First-principles data

At the r²SCAN level, HgTl2 (I4/mmm) shows a mean atomic volume of 28.7 A^3/atom.
At the r²SCAN level, LiCu2NbS4 (P-42m) shows a mean atomic volume of 22.7 A^3/atom.